First-principles data

Within DFT (r2SCAN), La₂CuSiN [P2₁/m, #11] is found to have a 3p orbital population per Si atom (occupied states) of 3.3, an occupied Si 3p band center relative to the Fermi level of -1.78 eV, a 2p orbital population per N atom (occupied states) of 4.0 and an occupied N 2p band center relative to the Fermi level of -3.18 eV.
SrTh(BO3)2 [R-3] was studied in r²SCAN + spin-orbit coupling, where its VB spin splitting equals 0.00 meV, its VB spin-splitting coefficient α equals 0.00 eV Å, its energy separation of the spin-split conduction bands equals 0.00 meV and its linear spin-splitting coefficient of the conduction band equals 0.00 eV Å.
Cs₆PbBr₈ [R3̄, #148] was studied in r²SCAN shifted to the HSE06 gap + spin-orbit coupling, where its optical absorption edge at 1 μm⁻¹ (direct transitions only) equals 4.09 eV, its computed offset of the absorption onset above the band gap equals 0.02 eV, its optical absorption edge at 10 μm⁻¹ (direct transitions only) equals 4.09 eV, its direct absorption coefficient at 589 nm equals 0.00 per μm and its theoretical maximum power conversion efficiency of a 0.5 μm thick solar cell from direct absorption equals 0.0 %.
Within r²SCAN+rVV10, MnTeS [P3m1] is found to have a Mn-3d N(E_F) per eV per Mn atom of 0.26, a Te-5s N(E_F) per eV per Te atom of 0.008, a Te-5p N(E_F) per eV per Te atom of 0.39 and a S-3p N(E_F) per eV per S atom of 0.38.
SiOF₂ [Pbcm, #57] was studied in r²SCAN+rVV10, where its electron m* (∥ c) equals 0.54 m_e, its electron effective mass along b equals 0.58 m_e and its electron mass parallel to the a-axis equals 0.59 m_e.
CsAgAc₂F₈ [P2/m, #10] was studied in DFT (r2SCAN), where its density of states effective mass for electrons equals 0.72 m_e, its N_c at room temperature equals 1.5e+19 cm^-3, its energy of the next conduction band above the lowest one equals 2.24 eV, its hole eff. mass equals 26 m_e, its m_h* (DOS) equals 14 m_e and its 300 K effective density of valence-band states N_V equals 1.4e+21 cm^-3.
Within DFT (r2SCAN), Cs₂MgMnH₆ [P3̄m1, #164] is found to have an average QTAIM charge of Cs of 0.79 e, an average QTAIM charge of Mg of 1.63 e, an average QTAIM charge of Mn of 0.64 e and an average QTAIM charge of H of -0.64 e.
Pd6Au2B [Fm-3m] was studied in DFT (r2SCAN), where its 4d orbital population per Pd atom (occupied states) equals 9.3, its occupied Pd 4d band center relative to the Fermi level equals -2.61 eV, its 5d orbital population per Au atom (occupied states) equals 9.7, its occupied Au 5d band center relative to the Fermi level equals -3.84 eV, its 2p orbital population per B atom (occupied states) equals 2.2 and its occupied B 2p band center relative to the Fermi level equals -5.22 eV.
Within r²SCAN+rVV10, Hg₃NbF₆ [P3̄1m, #162] is found to have a Nb–F nearest-neighbor distance of 1.91 Å and a shortest Hg–Hg bond length of 2.91 Å.
Sr₂Pd₃AgZn₄ [P4̄m2, #115] was studied in DFT (r2SCAN), where its Sr-4d N(E_F) per eV per Sr atom equals 0.48, its Pd-4d N(E_F) per eV per Pd atom equals 0.15, its Ag-4d N(E_F) per eV per Ag atom equals 0.043 and its Zn-3d N(E_F) per eV per Zn atom equals 0.007.
In₂GeSe [I4̄2d, #122] was studied in r²SCAN+rVV10, where its hull distance equals 15 meV/atom, its cohesive energy E_c equals 3.33 eV per atom and its mass density equals 5.42 g/cc.
NbNiSi [Pnma, #62] was studied in DFT (r2SCAN), where its Nb-4d N(E_F) per eV per Nb atom equals 0.86, its Ni-3d N(E_F) per eV per Ni atom equals 0.69 and its Si-3p N(E_F) per eV per Si atom equals 0.18.
Within r²SCAN+rVV10, RbPbTmCl6 [P312] is found to have an in-plane (ab) hole effective mass of 8.0 m_e and a hole effective mass along the c axis of 10 m_e.
Within r²SCAN+rVV10, C9H16ClCuNO8 [P-1] is found to have a V_zz(N) of -2.37 ×10²¹ V/m², a η_Q(N) of 0.23, a size of the N NMR quadrupolar coupling C_Q of 1.17 MHz, a highest zero-field quadrupole resonance frequency of the N nuclei of 0.947 MHz, a V_zz(Cu) of -13.3 ×10²¹ V/m² and a η_Q(Cu) of 0.14.
Within DFT (r2SCAN), Cu2AsPO7 [Cm] is found to have an electron effective mass m* of 6.00 m_e.
Within DFT (r2SCAN), TmAgHfS₄ [Imma, #74] is found to have an electron effective mass m* of 0.42 m_e.